crystal  symmetry  functional  formation energy from the elements [eV atom⁻¹]
La2MnO4  I4/mmm  r2SCAN  -3.09
NpZr2C2N  P4/nmm  PBEsol  -0.97
GdZn15GaGe15As24P8  P1, no. 1  r2SCAN  -0.26
Mg3HgO2F4  Ibca, no. 73  HSE06  -2.73
Y2HfTa2Ge4  P4_1, no. 76  r2SCAN  -0.78
Ho2MgHfO6  P21/c  r2SCAN  -3.69
La12BiNb3O28  Pm, no. 6  HSE06  -3.25
NiCu31Ge4  Pm  r2SCAN  0.02